Calculated properties

At the LDA level, Cu₂SiSe₄ (space group I4̄2m) (+1.6% isotropic strain within the (110) plane) shows a computed band gap Eg of 0.00 eV.

At the r2SCAN level, Ag₃ZnCu₂Gd₆ (space group I4mm) shows an average DOS within approximately ±0.4 eV of the Fermi level of 0.854 states/eV per atom, an electron spin polarization in an energy window around EF of 21.63 %, a shear modulus (VRH average) of 22.61 GPa, an aggregate Young's modulus Y (VRH) of 60.98 GPa, an elastic stiffness constant C11 of 103.8 GPa and an elastic stiffness constant C12 of 39.06 GPa.

At the PBEsol level, Pb₂Sn₄S₃Te₃ (space group P2/m) shows a computed band gap Eg of 0.00 eV.

At the PET-OMat-S (machine-learned potential) level, Cd₂Cu₂PSb (space group R3m) shows a volume of 21.6 A^3/atom.

According to r2SCAN, Ba2CoLiN (space group P4/mmm) (on the lattice of Ba2CoAgN) has an elastic stiffness constant C33 of 215.0 GPa, an elastic stiffness constant C44 of 17.95 GPa, a Poisson's ratio (Voigt–Reuss–Hill average) of 0.277, a longitudinal sound speed in the polycrystalline material of 4.196 km/s, a transverse acoustic velocity vT in polycrystalline form of 2.329 km/s and a Debye temperature from elastic constants of 268.8 K.

According to r2SCAN, AlAg₂AuSc₄ (space group R3̄m) (constrained to the Sc₄AuAg₂In lattice) has an average distance from each atom to its closest neighbor of 2.916 Å and an Al-site bond length averaged over the 14 nearest neighbours of 3.155 Å.

According to r2SCAN-L, TaSe₅ (space group Cmcm) has an average DOS within approximately ±0.4 eV of the Fermi level of 0.357 states/eV per atom.

At the PBEsol level, Al₃Ga₃N₅P (space group Pmm2) shows an average DOS within approximately ±0.4 eV of the Fermi level of 0.052 states/eV per atom.

At the DD-PBE0 level, Sb₂Si₃S₉ (space group P6₃/m) (+1% isotropic strain within the (0001) plane) shows a computed band gap Eg of 2.89 eV.

According to MACE-MPA-0 (machine-learned potential), cesium uranyl bromide (space group C2/m) (remark: without LO-TO splitting) has a maximum zone-center phonon frequency (no LO-TO splitting) of 921 cm^-1.

According to rVV10, ReV₂S₆ (space group Cm) (uniaxially strained by +0.75% along [010]) has a volume of 17.6 A^3/atom.

According to r2SCAN-L, AlRu₄ (space group I4/m) has an average DOS within approximately ±0.2 eV of the Fermi level of 1.230 states/eV per atom.